DFT results

Within r2SCAN meta-GGA, triclinic CsNiHfS3 [P-1] is found to have a Ni spin moment magnitude (with SOC) of 0.81 μ_B.
tetragonal TaNb2In [P4/mmm] was studied in r2SCAN meta-GGA, where its g(EF) equals 0.51 per eV per atom.
Ba6PtIn2 [P21/c] was studied in r2SCAN meta-GGA, where its total magnetic moment per atom equals 0.2 μB/atom.
Within r²SCAN + spin-orbit coupling, cubic CrMnCoSi [F-43m] is found to have a spin contribution to the magnetization of 0.52 T.
Within r2SCAN meta-GGA, CaRh2O6 [P-31m] is found to have an electron occupation of the 4d subshell per rhodium atom of 6.7, a barycentre of the filled part of the Rh 4d band referenced to the valence band edge Ev of -4.10 eV, an electron occupation of the 2p subshell per oxygen atom of 4.8 and a barycentre of the filled part of the O 2p band referenced to the valence band edge Ev of -3.40 eV.
Within HSE06 hybrid DFT, triclinic RbSnSe2S [P-1] is found to have a calculated bandgap energy of 1.8 eV.
Within r2SCAN meta-GGA, monoclinic TiPd4Sn [C2/m] is found to have a V/N of 16 Å3/atom.
Within r2SCAN meta-GGA, rhombohedral La2RhAl3 [R-3m] is found to have an electric field gradient Vzz at Al of 1.30 ×10²¹ V/m², a ηQ(Al) of 0.34, a magnitude of the Al quadrupole coupling constant of 4.62 MHz and a position of the highest-frequency peak in the aluminum NQR spectrum of 1.36 MHz.
Ca2AlVO6 [P21/c] was studied in r2SCAN meta-GGA, where its calculated minimum direct band gap equals 1.95 eV.
rhombohedral TlAg2MnBr6 [R3] was studied in r²SCAN+U+rVV10, where its electron occupation of the 6s subshell per thallium atom equals 2.0, its DOS-weighted average of E − EF over occupied Tl 6s states equals -3.72 eV, its electron occupation of the 6p subshell per thallium atom equals 0.9, its electron occupation of the 4d subshell per silver atom equals 9.8, its DOS-weighted average of E − EF over occupied Ag 4d states equals -3.03 eV and its electron occupation of the 3d subshell per manganese atom equals 5.2.
monoclinic C2H8Cl3MnN [P21/c] was studied in r²SCAN+rVV10, where its shortest N–H bond length equals 1.03 angstrom, its shortest H–C bond length equals 1.08 angstrom, its shortest H–Cl bond length equals 2.35 angstrom and its shortest Mn–Cl bond length equals 2.48 angstrom.
Within r²SCAN+rVV10, orthorhombic CsHoZnTe3 [Cmcm] is found to have an electric field gradient Vzz at Cs of 3.81 ×10²¹ V/m², a ηQ(Cs) of 0.37, a magnitude of the Cs quadrupole coupling constant of 0.316 MHz, a position of the highest-frequency peak in the cesium NQR spectrum of 0.067 MHz, an electric field gradient Vzz at Zn of -2.66 ×10²¹ V/m² and a ηQ(Zn) of 0.56.